Task: estimate the PET-OMat-S (machine-learned potential) result for CuCd2InSe4 in Cm (remark: without LO-TO splitting).
Answer: ω_max(Γ) 192 1/cm

Q: What does GGA-PBEsol give for Pb7SnSe8 in P4/mmm?
A: The V/N is 28.2 Å³/atom.